[r²SCAN with spin–orbit coupling] Li2PbSnBr6 (lithium lead tin bromide) [R3]: valence-band spin-splitting energy = 64 meV, conduction-band spin splitting Δc = 230 meV
[r²SCAN with spin–orbit coupling] MgPtF6 (magnesium platinum fluoride) [C2/m]: valence-band spin-splitting energy = 0.00 meV, α (VB spin splitting) = 0.00 eV Å, conduction-band spin splitting Δc = 0.00 meV, linear spin-splitting coefficient of the conduction band = 0.00 eV Å
[r²SCAN with spin–orbit coupling] C7H11CuI2N2 [C2/m]: valence-band spin-splitting energy = 0.00 meV, α (VB spin splitting) = 0.00 eV Å, conduction-band spin splitting Δc = 0.00 meV, linear spin-splitting coefficient of the conduction band = 0.00 eV Å
[r²SCAN with spin–orbit coupling] C13SbN2H11Br2 [Cm]: valence-band spin-splitting energy = 3 meV, α (VB spin splitting) = 0.08 eV Å, conduction-band spin splitting Δc = 0.00 meV
[r²SCAN with spin–orbit coupling] AtF8Tl5 [I-4]: valence-band spin-splitting energy = 3 meV, α (VB spin splitting) = 0.06 eV Å, conduction-band spin splitting Δc = 160 meV
[r²SCAN with spin–orbit coupling] MgCdS2 [P3m1]: valence-band spin-splitting energy = 0.00 meV, conduction-band spin splitting Δc = 0.00 meV
[r²SCAN with spin–orbit coupling] Rb2LaScS4 (rubidium lanthanum scandium sulfide) [P2/m]: valence-band spin-splitting energy = 0.00 meV, α (VB spin splitting) = 0.00 eV Å, conduction-band spin splitting Δc = 0.00 meV, linear spin-splitting coefficient of the conduction band = 0.00 eV Å
[r²SCAN with spin–orbit coupling] BiSnBS4 [P21]: valence-band spin-splitting energy = 5 meV, conduction-band spin splitting Δc = 34 meV